[PET-MAD-S 1.6 (machine-learned potential)] GaZnZr2Sc4C2 (I4/mmm, No. 139): E_f = -0.66 eV/atom
[HSE06] Ga2SbTe2Se2 (Cm, No. 8): E_f = -0.29 eV/atom
[r2SCAN+rVV10] OsCsF6 (R-3m, No. 166): maximum site-projected spin moment = 1.671 μ_B
[PET-OMat-S (machine-learned potential)] CrNb5 (Cmmm, No. 65): min. optical phonon freq. at Γ (imag. as negative) = 118.2 cm-1